Formula, System, Theory, Remark, Result
OH-terminated a-HfO2 (6.7 groups/nm²) following O–H* + Mo[NC(CH3)3]2[N(CH3)2]2(g) → O–Mo[NC(CH3)3]2[N(CH3)2]* + HN(CH3)2(g), "H2 adsorbed, 2.39 nm² surface unit cell", rev-vdW-DF2//r²SCAN+rVV10, not checked against measurements; one patch of a glass that a learned potential made; the reference surface relaxed to a lower form, E_ads of the molecule (negative = bound) -0.07 eV
bare TiN(100), "bis(acetylacetonato)dioxomolybdenum adsorbed, 1.78 nm² cell, gas at 10 Pa", transition-state theory on rev-vdW-DF2//r²SCAN+rVV10, not checked against measurements; crowded by its periodic images; the adsorbed molecule has a nearly broken bond, "log10 of the equilibrium fractional coverage by the intact molecule at 250 °C, ignoring reactions 0.0"
amorphous SiO2 with 4.1 OH/nm², "H2O adsorbed on a full inhibitor layer of CF3COOH (bound by CF3COOH + OH* → C2O2F3* + H2O; 3.4 per nm²), 1.45 nm² surface unit cell", ωB97M-V//r²SCAN+rVV10, r2SCAN+rVV10 missed its lab check on layers' densities and losses; one patch of a glass that a learned potential made; the slab has a lower form, E_ads of the molecule (negative = bound) -0.54 eV
bare Ru(0001) slab, "reaction HfCl4 → HfCl4* (between the inhibitors) at a full inhibitor layer of (dimethylamino)dimethyl(octyl)silane (bound by SiMe2(nOct)(NMe2) → SiC12H28N* + ½ H2; 1.9 per nm²), less one molecule per cell,, surface cell area 1.57 nm², p = 10 Pa", transition-state theory on rev-vdW-DF2//r²SCAN+rVV10, "not checked against measurements; from a constrained structure, not a true saddle; the inhibitors move aside, over an unknown barrier; the reference layer relaxed to a lower form; the top may be a constrained point on the way into the layer; with estimated vibrations", "base-10 logarithm of the per-site net rate in s⁻¹ at 150 °C, assuming no competing reactions 4.1; base-10 logarithm of the per-site net rate in s⁻¹ at 250 °C, assuming no competing reactions 4.0; base-10 logarithm of the per-site net rate in s⁻¹ at 350 °C, assuming no competing reactions 3.7"
bare W(110) slab, "reaction [C4H11O3Si]H* + HfCp(NMe2)3 → [C4H11O3Si]Hf(C5H5)(NMe2)2* + HNMe2 (HfCp(NMe2)3 = (cyclopentadienyl)tris(dimethylamido)hafnium) at a full inhibitor layer of butyltrihydroxysilane (bound by Si(nBu)(OH)3 → SiC4H11O3* + ½ H2; 5.4 per nm²), surface cell area 1.48 nm², p = 10 Pa", transition-state theory on r²SCAN+rVV10, "not checked against measurements; from a constrained structure, not a true saddle; with estimated vibrations", "Arrhenius activation energy at 250 °C, relative to the adsorbed state 5.08 eV; log10 of the prefactor of the reaction from the adsorbed state in s⁻¹ at 250 °C 8.2; log10 of the forward rate constant from the adsorbed state (s⁻¹) at 250 °C -40.7; log10 of the reaction probability per impingement at T = 250 °C -55.6"
"amorphous Al2O3 with 7.2 OH per nm², carrying the product of O-H* + MoCp2H2 → O-MoH2(C5H5)* + CpH", "H2 adsorbed, 1.11 nm² cell", transition-state theory on r²SCAN+rVV10, not checked against measurements; one patch of a glass that a learned potential made; the slab has a lower form, Arrhenius activation energy for molecular desorption (250 °C) 0.01 eV; log10(ν_des / s⁻¹) for desorption of the intact molecule at 250 °C 12.8; log10 of the first-order rate constant for molecular desorption in s⁻¹ at 150 °C 12.6; log10 of the first-order rate constant for molecular desorption in s⁻¹ at 250 °C 12.7; log10 of the first-order rate constant for molecular desorption in s⁻¹ at 350 °C 12.7; log10 of the first-order rate constant for molecular desorption in s⁻¹ at 450 °C 12.7
bare Pt(111) slab, "reaction [C4H7O]* + Hf(NMe2)4 → NMe2* + [C4H7O]Hf(NMe2)3* (Hf(NMe2)4 = tetrakis(dimethylamido)hafnium) at a full inhibitor layer of butanal (bound by butanal → C4H7O* + ½ H2; 5.4 per nm²), 1.67 nm² surface unit cell", optB88-vdW//r²SCAN+rVV10, "not checked against measurements; a structure isn't fully relaxed; from a constrained structure, not a true saddle; the reference layer relaxed to a lower form", apparent activation energy relative to the separated reactants 2.53 eV; ΔE‡ (from the adsorbed state) 3.34 eV
native-oxide model for ruthenium consisting of a disordered RuO2 layer on Ru(0001) with 3.8 OH per square nanometre, "reaction O-H* + CoCp2 → O-Co(C5H5)* + CpH (CoCp2 = bis(cyclopentadienyl)cobalt), 1.57 nm² surface unit cell", r²SCAN+rVV10, this method missed its lab check on barriers; one patch of a glass that a learned potential made, apparent activation energy relative to the separated reactants -0.06 eV
bare Cu(111) slab, "reaction Ru(EtCp)2 → C14H17Ru* + H* (by C-H scission; Ru(EtCp)2 = bis(ethylcyclopentadienyl)ruthenium) at a full inhibitor layer of butanoic acid (bound by nPrCOOH → C4H7O2* + ½ H2; 6.1 per nm²), 1.48 nm² surface unit cell", optB88-vdW//r²SCAN+rVV10, "not checked against measurements; a surface atom is drawn up, over an unknown barrier; from a constrained structure, not a true saddle", "apparent activation energy relative to the separated reactants 3.29 eV; ΔE‡ (from the adsorbed state) 3.96 eV; ΔETS = ETS(with inhibitor) − ETS(without inhibitor), best site on each surface 3.12 eV"
hydrogen-terminated silicon (110) surface with one H atom on each topmost Si, "reaction Si-H* + MoOCl4 → Si-Cl* + MoHOCl3, 1.25 nm² surface unit cell", optB88-vdW//r²SCAN+rVV10, not checked against measurements; the gaseous product is hardly bound there, "reaction energy before product desorption, relative to the separated reactants -0.20 eV"
"AlN(0001), with NH2 on three in four of the top Al atoms and NH3 on the rest, carrying the product of N-H* + MoO2(acac)2 → N-MoO(OH)(acac)2*", "reaction MoO(OH)(acac)2* + H2 → (MoO(OH)(acac)2·H2)* (with its H-H bond parted), surface cell area 1.00 nm², p = 10 Pa", transition-state theory on optB88-vdW//r²SCAN+rVV10, not checked against measurements; the path was followed in a higher electronic state; the polar slab has an unscreened field; the precursor's own reaction is doubtful; the reference surface relaxed to a lower form; with estimated vibrations, log10 of the forward rate constant from the adsorbed state (s⁻¹) at 250 °C -4.1
a-TiO2 (4.1 OH nm⁻²) bearing O-Ru(dmpd)* from O-H* + Ru(dmpd)2 → O-Ru(dmpd)* + Hdmpd, "H2 adsorbed, 1.46 nm² surface unit cell", transition-state theory on HSE06-D3(BJ)//r²SCAN+rVV10, not checked against measurements; one patch of a glass that a learned potential made; the precursor's own reaction is doubtful, Arrhenius activation energy for molecular desorption (250 °C) 0.43 eV; log10 of the first-order rate constant for molecular desorption in s⁻¹ at 150 °C 10.2; log10 of the first-order rate constant for molecular desorption in s⁻¹ at 250 °C 11.1; log10 of the first-order rate constant for molecular desorption in s⁻¹ at 350 °C 11.8; log10 of the first-order rate constant for molecular desorption in s⁻¹ at 450 °C 12.3
"amorphous WO3 with 4.1 OH per nm² (a model of tungsten's native oxide), carrying the product of O-H* + Ru(dmbd)(CO)3 → O-Ru(CO)3(dmbd·H)*", "reaction Ru(CO)3(dmbd·H)* + H2 → Ru(CO)2(dmbd·H)(H2)* + CO, 1.46 nm² surface unit cell", HSE06-D3(BJ)//r²SCAN+rVV10, not checked against measurements; one patch of a glass that a learned potential made; the ligand could probably leave far faster unaided; the saddle may be that of another motion, ΔE‡ (from the adsorbed state) 1.39 eV; apparent activation energy relative to the separated reactants 1.23 eV
amorphous Si3N4 with 4.3 NH2 and 4.3 NH per nm², "reaction [C9H21NO3Si]H* + Hf(NMe2)4 → [C9H21NO3Si]Hf(NMe2)3* + HNMe2 (Hf(NMe2)4 = tetrakis(dimethylamido)hafnium) at a full inhibitor layer of (3-aminopropyl)triethoxysilane (bound by APTES → SiC9H22NO3* + H*; 1.7 per nm²), 1.16 nm² cell", optB88-vdW//r²SCAN+rVV10, not checked against measurements; an unconfirmed saddle; its edge-sharing tetrahedra may be unusually reactive; one patch of a glass that a learned potential made; the reference layer relaxed to a lower form; the slab has a lower form, apparent activation energy relative to the separated reactants -0.34 eV; ΔE‡ (from the adsorbed state) 0.94 eV